{"formula": "SnAu3", "sg": "Fm-3m", "xc": "HSE06", "volume [Å³/atom]": 19.2}
{"formula": "RuTlCsF6", "sg": "F-43m", "xc": "r2SCAN", "theoretical density [g/cm^3]": 5.407, "mean NN distance [Å]": 2.196, "cell parameter a [Å]": 8.788, "average distance from the Cs site to its 12 nearest neighbors [Å]": 3.118}